Simulation summary

r2SCAN ΔSCF on r2SCAN+rVV10 geometries predicts that a B atom (in BCl2; bonded to 2 Cl, and to O of the surface) of reacted BCl3 (split into BCl2 (on O and Zn) and Cl (on Zn)) on pristine wurtzite ZnO(10-10) (adsorption density 0.75 nm⁻²) (remark: its lab check passed, but had no case like this; other products may be lower; less sure, as electrons probably drifted into a level that the hole pulls down) has a core-level B 1s binding energy (from the vacuum level of the adsorbate-free surface, calibrated to one measured line) of 198.50 eV.
PBEsol ΔSCF on r2SCAN+rVV10 geometries predicts that a B atom (in BCl2; bonded to 2 Cl, and to Si of the surface) of reacted BCl3 (split into BCl2 (on Si) and Cl (on Si)) on clean Si(111)(2×2), adatom–rest-atom model (adsorption density 0.65 nm⁻²) (remark: its lab check passed, but had no case like this; the real surface's full reconstruction is left out; other products may be lower; less sure, as electrons probably drifted into a level that the hole pulls down) has a core-level B 1s binding energy (from the vacuum level of the adsorbate-free surface, calibrated to one measured line) of 195.91 eV.
r2SCAN ΔSCF on r2SCAN+rVV10 geometries gives a B atom (in B2H5; bonded to 3 H and B, and to O of the surface) of reacted B2H6 (split into B2H5 (on O) and H (on Ga)) on bare β-Ga2O3(010) (coverage 0.73 per nm²) (remark: its lab check passed, but had no case like this; the surface is metastable, as it has a lower form; other products may be lower) a core-level B 1s binding energy (from the vacuum level of the adsorbate-free surface, calibrated to one measured line) of 197.40 eV.
r2SCAN ΔSCF on r2SCAN+rVV10 geometries gives a B atom (in B2H5; bonded to 4 H and B) of the adsorbed product of the step B2H6 → H* + B2H5* (B2H6 dissociates at its B-H bond) on adsorbate-free W (110) facet (adsorption density 0.88 nm⁻²) (remark: its lab check passed, but had no case like this; the product may have lower forms) a core-level B 1s binding energy (from the Fermi level, calibrated to one measured line) of 188.40 eV.
r2SCAN ΔSCF on r2SCAN+rVV10 geometries gives a B atom (bonded to 4 H and B; 1.8 Å above the adsorbate-free surface's top heavy atom) of intact adsorbed B2H6 on fluorinated monoclinic HfO2(001), with 7.6 bridging F per nm² (coverage 0.95 per nm²) (remark: its lab check passed, but had no case like this; one of several forms of this termination; the surface is metastable, as it has a lower form; at best metastable, as a reacted form is lower) a core-level B 1s binding energy (from the vacuum level of the adsorbate-free surface, calibrated to one measured line) of 196.45 eV.
HSE06 ΔSCF on r2SCAN+rVV10 geometries predicts that a B atom (in B2H6; bonded to 3 H, and to O of the surface) of reacted B2H6 (rearranged) on hydroxyl-covered hexagonal La2O3(0001) bearing 10.0 OH groups per square nanometer (adsorption density 0.83 nm⁻²) (remark: its lab check passed, but had no case like this; one of several forms of this termination; the surface is metastable, as it has a lower form; other products may be lower; a little less sure, as it converged slowly) has a core-level B 1s binding energy (from the vacuum level of the adsorbate-free surface, calibrated to one measured line) of 193.62 eV.
HSE06 ΔSCF on r2SCAN+rVV10 geometries gives a B atom (in BCl2; bonded to 2 Cl, and to 2 O of the surface) of the adsorbed product of the step O-H* + BCl3 → O-BCl2* + HCl on hydroxyl-covered monoclinic ZrO2(-111) with a bridging OH density of 4.5 × 10¹⁴ cm⁻² (adsorption density 0.75 nm⁻²) (remark: its lab check passed, but had no case like this; the product may have lower forms) a core-level B 1s binding energy (from the vacuum level of the adsorbate-free surface, calibrated to one measured line) of 196.88 eV.
PBEsol ΔSCF on r2SCAN+rVV10 geometries gives a B atom (in BCl; bonded to Cl, and to 2 O of the surface) of the adsorbed product of the step O-H* + O-BCl2* → (O)2BCl* + HCl (earlier: BCl3 binds at O-H and loses Cl as HCl) on amorphous InGaZnO4 with a surface OH density of 6.9 nm⁻² (adsorption density 0.86 nm⁻²) (remark: its lab check passed, but had no case like this; one small patch, and a learned potential made the glass; the surface is metastable, as it has a lower form; the product may have lower forms) a core-level B 1s binding energy (from the vacuum level of the adsorbate-free surface, calibrated to one measured line) of 196.68 eV.
r2SCAN ΔSCF on r2SCAN+rVV10 geometries predicts that a B atom (in B2H5; bonded to 4 H and B) of the adsorbed product of the step B2H6 → H* + B2H5* (B2H6 dissociates at its B-H bond) on pristine TiN(100) (adsorption density 0.86 nm⁻²) (remark: its lab check passed, but had no case like this; the product may have lower forms) has a core-level B 1s binding energy (from the Fermi level, calibrated to one measured line) of 189.74 eV.